First-principles data

[rev-vdW-DF2//r2SCAN+rVV10] clean Cu(111) surface, reaction [C3H4F3S]* + HfCl4 → Cl* + [C3H4F3S]HfCl3 at a full inhibitor layer of CF3C2H4SH (bound by CF3C2H4SH → C3H4SF3* + ½ H2; 6.1 per nm²), 1.48 nm² surface unit cell (remark: not checked against measurements; a higher saddle may lie on the way; a surface atom is drawn up, over an unknown barrier; an inhibitor lifts off the surface, over an unknown barrier; from a constrained structure, not a true saddle; the products lie above the transition state): saddle-point energy relative to the isolated reactants = 2.06 eV
[r2SCAN+rVV10] a-SiO2 slab with 4.1 surface OH per nm², reaction O-H* + AlHMe2 → O-AlHMe* + CH4 (AlHMe2 = hydridodimethylaluminium) at a full inhibitor layer of (dimethylamino)trimethylsilane (bound by SiMe3(NMe2) + H* → SiC3H9* + C2H7N; 2.8 per nm²), 1.45 nm² surface unit cell (remark: not checked against measurements; one patch of a glass that a learned potential made; the slab has a lower form): saddle-point energy relative to the isolated reactants = 0.05 eV, ETS − EIS, with the adsorbed state as initial state (IS) = 0.85 eV, ETS(inhibited) − ETS(uninhibited), each at its best site = 1.08 eV, reaction energy from the separated reactants to the adsorbed products = -1.95 eV, reaction energy from the separated reactants to the separated products = -2.06 eV
[rev-vdW-DF2//r2SCAN+rVV10] pristine (100) surface of TiN, reaction [CH3O3S]* + Mo(CO)6 → [CH3O3S]Mo(CO)5* + CO at a full inhibitor layer of methanesulfonic acid (bound by MeSO3H → CH3SO3* + ½ H2; 5.6 per nm²), 1.78 nm² surface unit cell (remark: not checked against measurements): saddle-point energy relative to the isolated reactants = 1.24 eV, ETS − EIS, with the adsorbed state as initial state (IS) = 1.53 eV, reaction energy from the separated reactants to the adsorbed products = 0.89 eV, reaction energy from the separated reactants to the separated products = 0.90 eV
[r2SCAN+rVV10] clean Ru(0001) surface, reaction [C7H7N]H* + Hf(NMe2)4 → [C7H7N]Hf(NMe2)3* + HNMe2 (Hf(NMe2)4 = tetrakis(dimethylamido)hafnium) at a full inhibitor layer of p-toluidine (bound by toluidine → C7H8N* + ½ H2; 1.9 per nm²), 1.57 nm² surface unit cell (remark: not checked against measurements): saddle-point energy relative to the isolated reactants = 0.07 eV, ETS − EIS, with the adsorbed state as initial state (IS) = 0.94 eV, reaction energy from the separated reactants to the adsorbed products = -0.57 eV, reaction energy from the separated reactants to the separated products = -0.50 eV
[rev-vdW-DF2//r2SCAN+rVV10] bare W(110), reaction Y(MeCp)3 → C18H20Y* + H* (by C-H scission; Y(MeCp)3 = tris(methylcyclopentadienyl)yttrium) at a full inhibitor layer of aniline (bound by aniline → C6H6N* + ½ H2; 2.7 per nm²), less one molecule per cell,, 1.48 nm² cell (remark: not checked against measurements; an unconfirmed saddle): saddle-point energy relative to the isolated reactants = -0.74 eV, ETS − EIS, with the adsorbed state as initial state (IS) = 0.57 eV, ETS(inhibited) − ETS(uninhibited), each at its best site = 2.46 eV
[HSE06-D3(BJ)//r2SCAN+rVV10] amorphous HfO2 with 6.7 OH per nm², reaction Hf(NMe2)4 → HfC8H24N4(H)* (in which the surface's O-H bond parts, with what it took from the surface in brackets; Hf(NMe2)4 = tetrakis(dimethylamido)hafnium) at a full inhibitor layer of p-toluidine (bound by toluidine + OH* → C7H8N* + H2O; 4.2 per nm²), less one molecule per cell,, 1.19 nm² cell (remark: not checked against measurements; one patch of a glass that a learned potential made): saddle-point energy relative to the isolated reactants = -0.16 eV, ETS − EIS, with the adsorbed state as initial state (IS) = 0.76 eV, reaction energy from the separated reactants to the adsorbed products = -0.75 eV